Calculated properties

## Sm₃ReO₇ in Amm2, orthorhombic
r2SCAN results
elastic constant (C11): 271 GPa
elastic constant (C12): 127 GPa
elastic constant (C13): 74.0 GPa
elastic constant (C22): 295 GPa
elastic constant (C23): 104 GPa
elastic constant (C33): 137 GPa

## ZrIrSn in P-62c
r2SCAN results
elastic constant (C11): 286 GPa
elastic constant (C12): 135 GPa
elastic constant (C13): 118 GPa
elastic constant (C33): 223 GPa
elastic constant (C44): 86.8 GPa

## N in R-3c
r²SCAN+rVV10 results
elastic constant (C11): 4.8 GPa
elastic constant (C12): 2.3 GPa
elastic constant (C13): 2.5 GPa
elastic constant (C33): 4.6 GPa
elastic constant (C44): 1.6 GPa
elastic constant (C14): 0.0 GPa

## YCu₉Ag₂ in R3̄m, rhombohedral
r2SCAN results
elastic constant (C11): 187 GPa
elastic constant (C12): 97.3 GPa
elastic constant (C13): 94.4 GPa
elastic constant (C33): 201 GPa
elastic constant (C44): 46.1 GPa
elastic constant (C14): 5.8 GPa